formula, space group, functional, result
La2AsSe, Pmmn, PET-OMAD-S (machine-learned potential), bulk elastic modulus 71 GPa
CsLiCu2Br4, I222, PET-OMAD-S (machine-learned potential), atomic volume 31 Å3/atom